DFT results

compound & symmetry & theory & resistivity times mean free path along worst axis [×10⁻¹⁶ Ω m²] \\
\hline
Hf3CPN & P-3m1 & r2SCAN & 86.6 \\
Ca2CuAu & P21/m & r2SCAN & 21.0 \\
Zr5C3As2 & R-3m & r2SCAN & 69.4 \\
CuNi3Ca3 & Cmcm, No. 63 & r2SCAN & 21.9 \\
Ag4La3Si4 & Immm, No. 71 & r2SCAN & 41.5 \\
Ga4AuPt3Ba2 & P-4m2, No. 115 & r2SCAN & 43.1 \\
Au4AgV & Pmmm, No. 47 & r2SCAN & 18.9 \\
GaFe3C & R-3m, No. 166 & r2SCAN & 32.0 \\
InAuPdNi & Pmmm, No. 47 & r2SCAN & 29.0 \\
Al5CuPtLa & Imm2, No. 44 & r2SCAN & 20.3 \\
Ga9Pd2Dy3 & Immm, No. 71 & r2SCAN & 45.6 \\
PbRuPu2 & P4/mmm, No. 123 & r2SCAN & 42.9 \\
Sn4Pd & Ccce, No. 68 & r2SCAN & 21.8 \\
Pt2HfGe & Cmcm & r2SCAN & 34.4 \\
NiRh4Zn5 & P4/mmm & r2SCAN & 18.2 \\
La6CO2N3 & C2/m, No. 12 & r2SCAN & 36.7 \\